Calculated properties

According to r2SCAN+rVV10 shifted to the HSE06 gap, Cs$_{3}$Er$_{2}$I$_{9}$ (P6$_{3}$/mmc, hexagonal) has a zero-frequency electronic refractive index of 1.96, a clamped-ion dielectric permittivity ε(∞) of 3.83, a refractive index at a wavelength of 589 nm of 2.03, an optical anisotropy Δn in the long-wavelength limit of 0.007, a birefringence at 589 nm of 0.009 and an Abbe number of 19.
At the r²SCAN level, Y8NiPd2 (C2/m) shows an elastic stiffness constant C$_{46}$ of 3.1 GPa.